| formula | space group | case | method | remark | result |
|---|---|---|---|---|---|
| monoclinic HfO2 | P21/c | Nb on Hf's site next to S on O's site, in its lowest form at each charge | DFT-r2SCAN | its two charges lie on unlike sites or axes; not checked against measurements | E(+1/0) - E_VBM 3.02 eV; ∂(ε(+1/0) − E_VBM)/∂P 17 meV/GPa; pressure coefficient of the energy separation from the (+1/0) level up to the CBM -11 meV/GPa |
| SiH₂Cl₂ adsorbed on the Si-terminated NiSi₂(111) surface precovered with 15.6 Si atoms/nm² | - | slab area 1.15 × 10⁻¹⁴ cm² per cell | rev-vdW-DF2 | this method missed its lab check on clean surfaces | binding energy to the surface (negative if bound) -0.31 eV; change in adsorption energy relative to the clean surface (positive = weaker binding) 0.04 eV |
| H-covered Ge(111) | - | reaction GeH3SiH3(g) + H* → GeH3* + SiH4(g) (exchange with a surface group; the molecule's Ge atom gives one of its own H atoms to the leaving group, and takes the surface's) at a surface Ge atom, slab model with a 1.25 nm² lateral cell | transition-state theory on ωB97M-V//r2SCAN+rVV10 with a CCSD(T) cluster correction | not checked against measurements | common logarithm of the barrier-crossing frequency per free site, in s⁻¹, from the gas at 1 Torr and 300 °C -8.8; common logarithm of the barrier-crossing frequency per free site, in s⁻¹, from the gas at 1 Torr and 400 °C -7.0; common logarithm of the barrier-crossing frequency per free site, in s⁻¹, from the gas at 1 Torr and 500 °C -5.6; log10 of the surface reaction rate constant in s⁻¹, starting from the adsorbed state, at 300 °C -0.5; log10 of the surface reaction rate constant in s⁻¹, starting from the adsorbed state, at 400 °C 1.5; log10 of the surface reaction rate constant in s⁻¹, starting from the adsorbed state, at 500 °C 3.1 |
| Langmuir–Hinshelwood step acac(a) + HCOOH(a) → Hacac(a) + HCOO(a) over Ir(100) | - | Hacac: acetylacetone (enol), acac: acetylacetonate | harmonic transition-state theory on rev-vdW-DF2 | this method missed its lab check on barriers; the barrier may be too low, as DFT didn't follow the whole path; a lower minimum lies just before the saddle | common logarithm of the rate constant of the forward reaction in s⁻¹ per site, at 200 °C and unit coverages 11.5; common logarithm of the rate constant of the forward reaction in s⁻¹ per site, at 300 °C and unit coverages 11.4; common logarithm of the rate constant of the forward reaction in s⁻¹ per site, at 400 °C and unit coverages 11.3 |
| Os₂Al₃ | I4/mmm | suspended (110)-oriented film, 0.66 nm in thickness,, 3-layer slab | DFT-r2SCAN | - | relaxed interlayer spacing d_1,2 (layers numbered from the top) 2.193 angstrom; relaxed interlayer spacing d_2,3 (layers numbered from the top) 2.193 angstrom |
| Si₃N₄ (silicon nitride) | - | N knock-on, β-Si₃N₄-type, C3-axis site, 3 Si neighbours, 182-atom cell, 0 K, knock-on aimed about 3° off one bond, toward its partner, 3° from the nearest bonded-neighbour direction, 87° to the c axis, miss distance 0.1 Å to the Si atom 1.7 Å ahead, single run at 51.4 eV recoil energy | r2SCAN molecular dynamics | - | E_pot(t = 26.03 fs) − E_pot(perfect crystal) 23.05 eV; E_pot(t = 39.06 fs) − E_pot(perfect crystal) 35.41 eV; E_pot(t = 58.71 fs) − E_pot(perfect crystal) 40.99 eV; E_pot(t = 89.22 fs) − E_pot(perfect crystal) 35.78 eV; E_pot(t = 130.96 fs) − E_pot(perfect crystal) 32.62 eV; E_pot(t = 196.8 fs) − E_pot(perfect crystal) 26.97 eV |
| MoP (molybdenum phosphide) | P6̄m2 | WC structure, under uniaxial tensile stress along [0001] | DFT-r2SCAN | - | ε_trans along [21̄1̄0] at ε_axial = +1% -0.3 %; ε_trans along [21̄1̄0] at ε_axial = +2.5% -0.7 %; ε_trans along [21̄1̄0] at ε_axial = +5% -1.4 %; ε_trans along [21̄1̄0] at ε_axial = +7.5% -2.1 %; ε_trans along [21̄1̄0] at ε_axial = +10% -3.0 %; ε_trans along [21̄1̄0] at ε_axial = +12.5% -4.0 % |
| all-amorphous HfO₂-on-InGaZnO₄ stack | - | In atom (bonded to 3 O at 2.11 to 2.25 Å and 1 Ga at 2.64 Å; 3.3 Å from the defect's centre; 6.2 Å into the amorphous InGaZnO4 from the other interface) at an O vacancy with added 2 H (charge +2; 5.1 Å into the amorphous InGaZnO4 from the interface) in a stack | DFT-HSE06 | one small model of the interface; includes a wider rearrangement of the stack; the passivant doesn't stay bonded at the defect | ground-state IAO charge of In 0.88 e |
| polar o-phase Hf₀.₅Zr₀.₅O₂ (Pca21, No. 29) with anion-site fractions of 3.12% N and 3.12% F | - | zero external stress, single Hf₁₆Zr₁₆O₆₀N₂F₂ SQS cell, concerted ferroelectric switching via tetragonal geometry | DFT-r2SCAN | the same calculation in r2SCAN+rVV10 missed its lab check; real films switch at far lower fields | intrinsic coercive field from the maximum slope of the switching path, forward 13.9 MV/cm; intrinsic coercive field from the maximum slope of the switching path, backward 14.7 MV/cm |
| hexagonal lanthanum oxide | P3̄m1 | pair made of a N dopant on an O site and a Zr dopant on a La site, charge +3, spin 1/2, on the O site with 4 La at a mean 2.39 Å, about C1 symmetry, nucleus: La with 7 O at 2.32 to 2.75 Å and 1 N at 3.26 Å, 3.26 Å from the atom with the most spin | DD-PBE0 on HSE06 geometries | the isotropic part lacks core polarization | ¹³⁹La Fermi contact hyperfine coupling 13.4 MHz; ¹³⁹La dipolar hyperfine term A_dip (A∥ = A_iso + 2A_dip) 5.58 MHz |
| hydroxylated rutile SnO2(110), with 4.7 terminal OH and 4.7 bridging OH per nm² | - | ordered monolayer of the silanetriol C18H40O3Si (O-H* + R-Si(OH)3 → O-Si(OH)2R* + H2O, R = octadecyl) | BEEF-vdW on rev-vdW-DF2 geometries | not checked against measurements; sensitive to the slab's thickness; the silanes aren't cross-linked; a small difference, which magnifies errors | grafting energy per additional molecule between grafting densities of 3.11 and 4.66 nm⁻² (negative = favourable) -0.4 eV |
| non-crystalline Ga-Zn oxide of metal composition Ga:Zn = 5:1 | - | O atom (bonded to 2 Ga and 1 Zn; 3.76 Å from the defect) at interstitial H (charge +1; as a hydroxyl; nearest metals Ga at 2.5 Å, Ga at 2.5 Å, Ga at 2.8 Å, Zn at 3.1 Å and Zn at 3.3 Å) | DFT-r2SCAN | not checked against measurements; a learned potential made the glass; without the cell's charged background, about 0.2 eV higher per unit of positive charge; with the core hole its sign may differ | O 1s XPS binding energy shift (initial-state approximation) referenced to the mean of all O sites in the defect-free film -0.06 eV; initial-state contribution to the O 1s binding energy shift, referenced to the same atom with no defect present 0.04 eV |
| an N vacancy with added O near the interface of Si3N4 on the polar faces of Al0.25Ga0.75N | - | 3.9 Å into the Al0.25Ga0.75N from interface 1, the metal face, (0001), of Al0.25Ga0.75N against Si3N4 | TASK | one site in one model; the same calculation in HSE06 missed its lab check | E(+1/-1) − EV, with EV of Al₀.₂₅Ga₀.₇₅N 3.61 eV |
| non-crystalline Ga-Zn oxide of metal composition Ga:Zn = 1:5 | - | 9 O atoms (those within 4 Å of the defect) at interstitial H (charge -1; as H on metal; nearest metals Zn at 1.6 Å, Zn at 1.7 Å, Zn at 2.4 Å, Zn at 2.4 Å and Zn at 3.0 Å) | DFT-r2SCAN | not checked against measurements; a learned potential made the glass; usually not the lowest form at this charge; without the cell's charged background, about 0.2 eV higher per unit of positive charge | mean O 1s binding energy shift in the initial-state approximation, relative to the same atoms without the defect -0.01 eV |
| initially bare Rh(111), after adsorbing 24.1 O per nm² | - | reaction O(g) → O(surface), 0.75 nm² cell | RPBE//r2SCAN+rVV10 | r2SCAN+rVV10 missed its lab check; a rebuilt layer, which a real surface needn't reach; r2SCAN+rVV10's magnetism here may be an artefact | cumulative average reaction energy up to this coverage, starting from zero -3.70 eV |
| NbSi2 | P6222 | dissolved Ni, rich limits set by the pure elements or spontaneous vacancies, ignoring other compounds | DFT-r2SCAN | this method missed its lab check; this route is in doubt | equilibrium activation energy for diffusion by the Nb vacancy mechanism, relative to its most stable site (Nb-rich limit) 10.76 eV; Si-rich equilibrium activation enthalpy of diffusion via V_Nb, with its most stable site as the zero of energy 6.90 eV |